| crystal | system | method | remark | result |
|---|---|---|---|---|
| EtOH adsorbed on bare rutile SnO2(110) | molecularly adsorbed at 0.78 per nm² | rev-vdW-DF2//r²SCAN+rVV10 | depends on the slab's thickness | adsorption energy (negative if bound) -1.76 eV |
| NbCl5 adsorbed on amorphous HfO2 with 6.7 OH per nm² | coverage 0.84 per nm², intact | HSE06-D3//r²SCAN+rVV10 | not checked against measurements; one small patch, and a learned potential made the glass; a bond of the surface opens | adsorption energy (negative if bound) -2.47 eV |
| HfF4 adsorbed on the W(110)(2×1)-O surface with O in threefold hollows at 1/2 ML | molecularly adsorbed at 0.88 per nm² | rev-vdW-DF2 | not checked against measurements | adsorption energy (negative if bound) -1.27 eV |
| CH3OH adsorbed on F-precovered Mo(110) with 10.7 F atoms per nm² | 1.12 nm² surface supercell | RPBE//rev-vdW-DF2 | the same calculation in rev-vdW-DF2 missed its lab check on clean surfaces; the layer rearranges into a lower form than its reference | adsorption energy E_ads (negative = bound) 0.01 eV; adsorption energy difference from the bare surface (positive if weaker) 0.28 eV |
| SiCl3F adsorbate on IrSi(011) with Si termination, indexed with axes b < a < c | - | RPBE//rev-vdW-DF2 | the same calculation in rev-vdW-DF2 missed its lab check | adsorption energy E_ads (negative = bound) 0.26 eV; formation energy referenced to gas-phase HF, SiH4, HCl and H2 -2.95 eV |
| BF3 adsorbed on amorphous Al2O3 with 7.2 F per nm² | molecularly adsorbed at 0.90 per nm² | rev-vdW-DF2//r²SCAN+rVV10 | not checked against measurements; one small patch, and a learned potential made the glass; the surface is metastable, as it has a lower form; a bond of the surface opens | adsorption energy (negative if bound) -1.20 eV |
| AlMe3 adsorbed on β-Si3N4(0001) with 6.0 Si-H and 6.0 NH per nm² | molecularly adsorbed at 0.67 per nm² | RPBE-D3//r²SCAN+rVV10 | not checked against measurements; counts from the monomer, though the vapour can be largely dimers | adsorption energy (negative if bound) -0.90 eV |
| HNMe2 adsorbed on α-quartz SiO2(0001) with 9.7 geminal silanols per nm² | molecularly adsorbed at 0.70 per nm² | CCSD(T)-corrected RPA+rSE//r²SCAN+rVV10 | this method missed its lab check | adsorption energy (negative if bound) -0.68 eV |
| HF adsorbed on bare β-Mo2N(001) | coverage 0.69 per nm², intact | RPBE | the same calculation in r2SCAN+rVV10 missed its lab check; the surface is metastable, as it has a lower form | adsorption energy (negative if bound) -0.20 eV |
| SiCl2/Ir(111), clean surface | molecularly adsorbed at 0.98 per nm² | r²SCAN+rVV10 | this method missed its lab check; a lower site may have been missed; at best metastable, as a reacted form is lower in r2SCAN+rVV10 | adsorption energy (negative if bound) -3.99 eV |
| XeF2 adsorbed on hydroxylated anatase TiO2(001), with 4.7 terminal OH per nm² | coverage 0.78 per nm², intact | ωB97M-V//r²SCAN+rVV10 | not checked against measurements; the real surface's reconstruction is left out; at best metastable, as a reacted form is lower in r2SCAN+rVV10 | adsorption energy (negative if bound) -0.60 eV |
| F* on AlN(10-10) (1 NH2 per top-layer Al, 1 H per top-layer N) | coverage of 1.08 nm⁻² | RPBE-D3//r²SCAN+rVV10 | not checked against measurements | adsorption energy (negative if bound) -2.49 eV; E(adsorbate/surface) − E(surface) − ½E(F2) -1.51 eV |
| HF on Al-terminated theta-phase CuAl2(001) with a preadsorbed fluorine density of 10.9 × 10¹⁴ atoms/cm² | 1.46 nm² surface supercell | r²SCAN+rVV10//rev-vdW-DF2 | the same calculation in rev-vdW-DF2 missed its lab check on clean surfaces; the surface itself rearranges; the layer rearranges into a lower form than its reference; the layer has a lower arrangement that the search missed; the search may have missed a lower arrangement of the layer; may include a further rebuilding of the surface | adsorption energy E_ads (negative = bound) -1.08 eV |
| O2 adsorbed on hydroxylated bixbyite Y2O3(111), with 3.1 bridging OH per nm² | coverage 0.52 per nm², intact | r²SCAN+rVV10 | not checked against measurements; the gap nearly closes, so it's sensitive to the cell and method | adsorption energy (negative if bound) -0.28 eV |
| Hf(NEtMe)4 adsorbed on bare NiSi(010), in the setting Pnma, whose b is the shortest axis | coverage 0.44 per nm², intact | r²SCAN+rVV10 | not checked against measurements; the thin slab distorts; the surface is metastable, as it has a lower form | adsorption energy (negative if bound) -3.12 eV |
| Hf(NEtMe)4 adsorbed on Si0.5Ge0.5(100)-(2×1), with one H on each dimer atom | molecularly adsorbed at 0.41 per nm² | RPBE-D3//r²SCAN+rVV10 | not checked against measurements; one random arrangement of the alloy | adsorption energy (negative if bound) -0.69 eV |
| ZrCl4/Si(100)-(2×1) with OH and H on opposite ends of each dimer and every OH on the same side of the row | molecularly adsorbed at 0.85 per nm² | r²SCAN+rVV10 | not checked against measurements | adsorption energy (negative if bound) -1.25 eV |
| PH3_ads on rhodium (111) | - | RPBE//rev-vdW-DF2 | the same calculation in rev-vdW-DF2 missed its lab check | adsorption energy E_ads (negative = bound) -1.14 eV |
| CH2NH adsorbed on Si-terminated TiSi(210) (axes b < c < a) | - | r²SCAN+rVV10//rev-vdW-DF2 | the same calculation in rev-vdW-DF2 missed its lab check | adsorption energy E_ads (negative = bound) -1.76 eV; energy of formation from CH4(g), NH3(g) and H2(g) 0.92 eV |
| H2O adsorbed at the bare (010) face of α-MoO3 | molecularly adsorbed at 0.77 per nm² | ωB97M-V//r²SCAN+rVV10 | - | adsorption energy (negative if bound) -0.34 eV |
| SiCl2F2* on Co/Si-terminated CoSi(100) | - | RPBE//rev-vdW-DF2 | the same calculation in rev-vdW-DF2 missed its lab check; an adsorbed state has a lower form, perhaps behind a barrier | adsorption energy E_ads (negative = bound) 0.24 eV; formation energy referenced to gas-phase HF, SiH4, HCl and H2 -3.44 eV |
| HCOOH adsorbed on the Ru(0001) surface with 1.9 preadsorbed EtCp ligands per nm² | 1.59 nm² surface supercell | rev-vdW-DF2 | this method missed its lab check on clean surfaces | adsorption energy E_ads (negative = bound) -0.75 eV |
| SiClF3 adsorbed on Si-terminated NbSi2(10-12) | - | rev-vdW-DF2 | this method missed its lab check | adsorption energy E_ads (negative = bound) -0.28 eV; formation energy referenced to gas-phase HF, SiH4, HCl and H2 -4.92 eV |
| bis(hexafluoroacetylacetonato)copper adsorbed on bare Cu(111) | coverage 0.67 per nm², intact | r²SCAN+rVV10 | this method missed its lab check; partly dissociated, with a bond stretched by over 18% | adsorption energy (negative if bound) -2.13 eV |